Simulation summary

DFT-PBE gives Pd₂Co₇Sn₃ (P3m1, trigonal) (remark: doubtful: it includes the strain energy of another functional's geometry) a formation energy per atom of 0.08 eV/atom.

DFT-HSE06 gives lead monoselenide (Cmcm, orthorhombic) a calculated Eg of 1.28 eV. When PbSe (cubic, Fm-3m) is measured, the band gap is 0.28 eV (direct).